Simulation summary

Q: What does r²SCAN give for CaPdCu2Ga4 (R-3m)?
A: The interband ε_2 at 0.5 eV is 48, the interband ε_2 at 0.75 eV is 28, the interband ε_2 at 1 eV is 24, the interband ε_2 at 1.25 eV is 27, the interband ε_2 at 1.5 eV is 18 and the interband ε_2 at 2 eV is 12.

Task: estimate the r²SCAN result for Sr3Hg2 (P4/mbm).
Answer: interband ε_2 at 3 eV 1.5 and interband ε_2 at 5 eV 3.9